Calculated properties

O-vacancy defect in amorphous InGaZnO4
functional: HISS
remark: a learned potential made the glass; leaves out levels buried in the valence band; some of its traps are shallow in r2SCAN, and may ionise in a larger cell
SD over sites of the filled KS defect level, q = 0: 0.48 eV